r2SCAN run on PdYBa2O6 [Fm-3m] finished: CIELAB lightness L* = 49, colour parameter a* = -1, b* coordinate in CIELAB colour space = -12, CIE 1976 a,b chroma = 12
r²SCAN+rVV10 run on gold(I) fluoride [P2_1/m] finished: CIELAB lightness L* = 66, colour parameter a* = -1, b* coordinate in CIELAB colour space = 3, CIE 1976 a,b chroma = 3
r2SCAN run on Ni5SrSi2 [Immm] finished: CIELAB lightness L* = 81, colour parameter a* = 1, b* coordinate in CIELAB colour space = 7, CIE 1976 a,b chroma = 7
r2SCAN run on Sn2In2La [Cmcm] finished: CIELAB lightness L* = 88, colour parameter a* = 1, b* coordinate in CIELAB colour space = 2, CIE 1976 a,b chroma = 2
r2SCAN run on In6Rh5Ni [P2/m] finished: CIELAB lightness L* = 75, colour parameter a* = 1, b* coordinate in CIELAB colour space = 6, CIE 1976 a,b chroma = 6
r2SCAN run on Rh2ThB2C [I4/mmm] finished: CIELAB lightness L* = 76, colour parameter a* = 0.00, b* coordinate in CIELAB colour space = -1, CIE 1976 a,b chroma = 1
r2SCAN run on Ga12AgY4 [Im-3m] finished: CIELAB lightness L* = 85, colour parameter a* = 0.00, b* coordinate in CIELAB colour space = -1, CIE 1976 a,b chroma = 1
r2SCAN run on CaPd2Al [Pmmn] finished: CIELAB lightness L* = 83, colour parameter a* = 3, b* coordinate in CIELAB colour space = 12, CIE 1976 a,b chroma = 13
r2SCAN run on IrRh6Sc [Fm-3m] finished: CIELAB lightness L* = 91, colour parameter a* = -2, b* coordinate in CIELAB colour space = 7, CIE 1976 a,b chroma = 7
r2SCAN run on CuFeZrHf [F-43m] finished: CIELAB lightness L* = 75, colour parameter a* = 2, b* coordinate in CIELAB colour space = 5, CIE 1976 a,b chroma = 5
r2SCAN run on AlMn5 [Cmmm] finished: CIELAB lightness L* = 77, colour parameter a* = 1, b* coordinate in CIELAB colour space = 3, CIE 1976 a,b chroma = 3
r2SCAN run on Sn5Ag4Ba2 [Immm] finished: CIELAB lightness L* = 82, colour parameter a* = 1, b* coordinate in CIELAB colour space = 2, CIE 1976 a,b chroma = 2
r2SCAN run on AlCuPt [C2/m] finished: CIELAB lightness L* = 78, colour parameter a* = 8, b* coordinate in CIELAB colour space = 6, CIE 1976 a,b chroma = 10
r2SCAN run on CuY3 [Immm] finished: CIELAB lightness L* = 75, colour parameter a* = 0.00, b* coordinate in CIELAB colour space = -2, CIE 1976 a,b chroma = 2
r²SCAN+rVV10 run on mercury polonide [Fm-3m] finished: CIELAB lightness L* = 88, colour parameter a* = -2, b* coordinate in CIELAB colour space = -5, CIE 1976 a,b chroma = 5
r2SCAN run on CuPd9Sc2 [P4/mmm] finished: CIELAB lightness L* = 80, colour parameter a* = -6, b* coordinate in CIELAB colour space = -6, CIE 1976 a,b chroma = 8
r2SCAN run on Rh5Fe4 [I4/mmm] finished: CIELAB lightness L* = 86, colour parameter a* = -2, b* coordinate in CIELAB colour space = 0.00, CIE 1976 a,b chroma = 2
r2SCAN run on Hg7K2 [P-3m1] finished: CIELAB lightness L* = 72, colour parameter a* = 0.00, b* coordinate in CIELAB colour space = -6, CIE 1976 a,b chroma = 6
r2SCAN run on IrRh [P4/mmm] finished: CIELAB lightness L* = 91, colour parameter a* = -1, b* coordinate in CIELAB colour space = 1, CIE 1976 a,b chroma = 2
r²SCAN+rVV10 run on TiSbSe4 [C2/m] finished: CIELAB lightness L* = 63, colour parameter a* = 3, b* coordinate in CIELAB colour space = 1, CIE 1976 a,b chroma = 3
r²SCAN+rVV10 run on SbTe3 [P4/mmm] finished: CIELAB lightness L* = 98, colour parameter a* = 0.00, b* coordinate in CIELAB colour space = 1, CIE 1976 a,b chroma = 1
r2SCAN run on ordered LiMg0.25Cd0.75 [P-4m2] finished: CIELAB lightness L* = 84, colour parameter a* = 21, b* coordinate in CIELAB colour space = 26, CIE 1976 a,b chroma = 33
r2SCAN run on AlLa4 [I4/m] finished: CIELAB lightness L* = 87, colour parameter a* = -1, b* coordinate in CIELAB colour space = 0.00, CIE 1976 a,b chroma = 1
r2SCAN run on Ga3AgCu4Ca2 [P-4m2] finished: CIELAB lightness L* = 89, colour parameter a* = -2, b* coordinate in CIELAB colour space = 8, CIE 1976 a,b chroma = 8